Simulation summary

According to PBE, rhombohedral TiCo₃B₂ (No. 166) has a cell volume per atom of 9.6 Å3/atom. At the r²SCAN+rVV10 level, Eu3PI3 (Cc) shows an E_f of -1.64 eV per atom. According to r2SCAN, PuNi5H6 (P3m1) has a cell volume per atom of 8.2 Å3/atom. According to r2SCAN, orthorhombic Ti₃VB₅O (No. 63) (spin-restricted) has a cell volume per atom of 8.8 Å3/atom.